First-principles data

trisilylamine adsorbed on bare monoclinic HfO2(-111), molecular adsorption, coverage 0.76 nm⁻² / r2SCAN+rVV10 (remark: not checked against measurements; at best metastable, as a reacted form is lower in r2SCAN+rVV10) / adsorption energy, negative when adsorption is favourable: -1.86 eV
MeSO3H adsorbed on α-cristobalite SiO2(101) with 4.9 single silanols per nm², molecular adsorption, coverage 0.61 nm⁻² / r2SCAN+rVV10 (remark: this method missed its lab check) / adsorption energy, negative when adsorption is favourable: -1.00 eV
benzene adsorbed on amorphous Al2O3 with 7.2 OH per nm², molecular adsorption, coverage 0.90 nm⁻² / ωB97M-V//r2SCAN+rVV10 (remark: not checked against measurements; one small patch, and a learned potential made the glass; the surface is metastable, as it has a lower form) / adsorption energy, negative when adsorption is favourable: -0.71 eV
HCl at the mono-F-terminated Si(111) surface, one F per topmost Si, molecular adsorption, coverage 0.87 nm⁻² / r2SCAN+rVV10 (remark: not checked against measurements; an idealized termination) / adsorption energy, negative when adsorption is favourable: -0.11 eV
1,2,4-triazole adsorbed on bare Mo(110), coverage 0.89 per nm², intact / rev-vdW-DF2 (remark: the same calculation in r2SCAN+rVV10 missed its lab check) / adsorption energy, negative when adsorption is favourable: -2.12 eV
CO adsorbed on bare Ru(0001), coverage 0.99 per nm², intact / RPA@PBEsol//r2SCAN+rVV10 / adsorption energy, negative when adsorption is favourable: -1.52 eV